| Formula | Symmetry | Theory | Electronic permittivity by r2SCAN |
|---|---|---|---|
| HgZn2Se3 | Cc | DFT-r2SCAN | 7.87 |